Formula, Symmetry, Functional, Remark, Energy of mixing from Ni2SiO4 and Ni2SnO4 in the Fd-3m structure [meV/atom]
Ni4SnSiO8, No. 216, rSCAN, doubtful: it includes the strain energy of another functional's geometry, 22.87